Formula & System & Method & Remark & Result \\
\hline
the reaction CH3NC(CH3)NCH* → CH3NC(CH3)NC* + H* on Cu(111) & - & rev-vdW-DF2 & - & C-H distance in the transition state (breaking bond) 1.57 Å; magnitude of the transition state's imaginary frequency (rigid slab) 893 cm-1; net Bader charge on the adsorbate in the transition state -0.60 e; zero-point correction to the forward barrier -0.18 eV \\
Mo-site Sc in free-standing 2H-MoS₂ single layer & - & HSE06 hybrid DFT & such values missed their lab check & transition level above valence band (-1/-2) 2.07 eV; transition level below conduction band (-1/-2) 0.15 eV; transition level relative to the vacuum level (-1/-2) -4.31 eV \\
CHCHCHCO(a) → CCHCHCO(a) + H(a) on the Ru(0001) facet & - & optB88-vdW//rev-vdW-DF2 & not checked against measurements & reaction energy (each species adsorbed separately) -0.34 eV \\
amorphous SiO2 with 4.1 OH per nm² & reaction O-H* + RuO4 → O-RuO3(OH)* at a full inhibitor layer of butanoic acid (bound by nPrCOOH + OH* → C4H7O2* + H2O; 3.4 per nm²), 1.45 nm² cell & rev-vdW-DF2//r²SCAN+rVV10 & not checked against measurements; one patch of a glass that a learned potential made; the slab has a lower form & reaction energy (from the separated reactants to the adsorbed products) 1.52 eV \\
adlayer of MoCp on Si-terminated hexagonal MoSi2(10-11) & supercell area of 1.07 nm² & rev-vdW-DF2 & the surface itself rearranges; may be far too high, as forms that rebuild the surface were set aside & work function (5.6 per nm²) 3.94 eV; mean Bader charge per adsorbate (5.6 per nm²) 0.13 e \\
an isolated pair of neutral P and Hf atoms & lowest electronic state found, head-on collision, by centre-of-mass energy & scalar-relativistic CCSD(T) & not checked against measurements; lacks spin-orbit coupling, which matters here & distance of closest approach (at 1 eV) 1.746 Å; distance of closest approach (at 3 eV) 1.681 Å; distance of closest approach (at 10 eV) 1.529 Å; distance of closest approach (at 100 eV) 1.042 Å; distance of closest approach (at 300 eV) 0.802 Å \\
amorphous Ga-Zn oxide (Ga:Zn = 1:5) & O atom (bonded to 1 Ga and 3 Zn; 3.07 Å from the defect) at interstitial H (charge -1; as H on metal; nearest metals Zn at 1.6 Å, Zn at 1.8 Å, Zn at 2.6 Å, Ga at 2.9 Å and Zn at 3.2 Å) & r2SCAN meta-GGA & such values missed their lab check; a learned potential made the glass; usually not the lowest form at this charge & quadrupole coupling C_Q of ¹⁷O -3.04 MHz; field-gradient asymmetry η 0.50 \\
α-Al₂O₃ (0001) (hydroxylated, bridging OH: 15.3 nm⁻²) & F atom (in F5Mo; bonded to Mo; accepting an H bond from O; one of 4 alike) of the adsorbed product of the step O-H* + MoF6 → O-MoF5* + HF, adsorption density 0.73 nm⁻² & PBEsol ΔSCF on r²SCAN+rVV10 geometries & not checked against measurements; the product may have lower forms; less sure, as electrons probably drifted into a level that the hole pulls down & core-level F 1s binding-energy shift (relative to F bonded to Mo in gaseous MoF6) -3.28 eV \\